Computed values

## UBC (space group #63)
DFT-PBE results
density: 12.19 g/cm³
energy above competing phases: -43 meV/atom
cohesive energy: 7.25 eV/atom
states at Fermi level: 1.25 per eV per atom

## CdP2 (space group Pna21)
r²SCAN+rVV10 results
density: 4.18 g/cm³
energy above competing phases: -28 meV/atom
cohesive energy: 2.98 eV/atom
observed: density 4.19 g/cm³ (α, single crystal, directly measured density)

## LiCu3Si (space group R3m)
DFT-r2SCAN results
density: 6.44 g/cm³
energy above competing phases: 57 meV/atom
cohesive energy: 3.71 eV/atom
states at Fermi level: 0.23 per eV per atom

## LiMnAlF7 (space group #9)
r²SCAN+U results
density: 3.50 g/cm³
energy above competing phases: 36 meV/atom

## NbCrH7 (space group C2/c)
DFT-r2SCAN results
density: 3.03 g/cm³
energy above competing phases: 85 meV/atom
cohesive energy: 2.93 eV/atom

## CsPd3Bi5 (space group #183)
DFT-r2SCAN results
density: 8.78 g/cm³
energy above competing phases: 0 meV/atom
cohesive energy: 3.03 eV/atom
states at Fermi level: 0.25 per eV per atom

## Li2LaBiI6 (space group #11)
DFT-r2SCAN results
density: 4.71 g/cm³
energy above competing phases: 69 meV/atom
cohesive energy: 2.96 eV/atom

## NiMnS2 (space group #164)
DFT-r2SCAN results
density: 4.79 g/cm³
cohesive energy: 4.24 eV/atom

## Ti3VN4 (space group #221)
DFT-r2SCAN results
density: 5.54 g/cm³
energy above competing phases: 1 meV/atom
cohesive energy: 6.53 eV/atom
states at Fermi level: 0.29 per eV per atom

## YNiPdSn (space group #216)
DFT-r2SCAN results
density: 8.56 g/cm³
energy above competing phases: 109 meV/atom
cohesive energy: 4.67 eV/atom
states at Fermi level: 0.56 per eV per atom

## TmMn6GaGe5 (space group #119)
DFT-r2SCAN results
density: 7.44 g/cm³
energy above competing phases: 89 meV/atom
states at Fermi level: 0.44 per eV per atom

## LuHf4O3 (space group #166)
DFT-HSE06 results
density: 13.20 g/cm³

## KNaZnGe (space group #59)
r²SCAN+rVV10 results
density: 3.12 g/cm³
energy above competing phases: 32 meV/atom
cohesive energy: 2.11 eV/atom

## KEuCu2Te4 (space group P4mm)
r²SCAN+rVV10 results
density: 6.41 g/cm³
energy above competing phases: 23 meV/atom
cohesive energy: 3.49 eV/atom
states at Fermi level: 0.48 per eV per atom

## Sc3Ni2AgAl3 (space group #189)
DFT-r2SCAN results
density: 4.86 g/cm³
cohesive energy: 4.40 eV/atom
states at Fermi level: 0.46 per eV per atom

## PtScN (space group #129)
DFT-r2SCAN results
density: 10.84 g/cm³
energy above competing phases: 214 meV/atom
cohesive energy: 6.09 eV/atom
states at Fermi level: 0.38 per eV per atom

## CsMnBr3 (space group P63/mmc)
r²SCAN+rVV10 results
density: 4.50 g/cm³
energy above competing phases: -41 meV/atom
cohesive energy: 3.36 eV/atom
observed: density 4.3 g/cm³ (CsNiCl3 type, 298 K, pycnometry)

## Cs5Pb2F9 (space group #155)
DFT-r2SCAN results
density: 4.93 g/cm³
cohesive energy: 3.80 eV/atom

## PbSeO3 (space group #11)
DFT-PBE results
density: 6.56 g/cm³
energy above competing phases: -49 meV/atom
cohesive energy: 4.01 eV/atom
observed: density 7.12 g/cm³ (molybdomenite, calculated from X-ray cell)

## Na2W2O7 (space group #36)
DFT-r2SCAN results
density: 6.32 g/cm³
energy above competing phases: 9 meV/atom
cohesive energy: 5.78 eV/atom

## Ta4SiTe4 (space group #124)
r²SCAN+rVV10 results
density: 7.87 g/cm³
energy above competing phases: 19 meV/atom
cohesive energy: 5.91 eV/atom
states at Fermi level: 0.12 per eV per atom

## Mg2CdWO6 (space group #146)
DFT-r2SCAN results
density: 6.45 g/cm³
energy above competing phases: 27 meV/atom
cohesive energy: 5.36 eV/atom

## Mg2OF2 (space group P-3m1)
r²SCAN+rVV10 results
density: 3.29 g/cm³
energy above competing phases: 83 meV/atom
cohesive energy: 5.10 eV/atom

## BaGeTeO6 (space group P312)
r²SCAN+rVV10 results
density: 5.51 g/cm³
energy above competing phases: -51 meV/atom
cohesive energy: 4.90 eV/atom